{"formula": "barium calcium lead oxide BaCa2PbO", "sg": "P4/mmm", "xc": "PBE", "remark": "doubtful: the cell and its end members may not have kept one structure", "energy of mixing from Ba3PbO and Ca3PbO in the Pm-3m structure [meV/atom]": 93.28}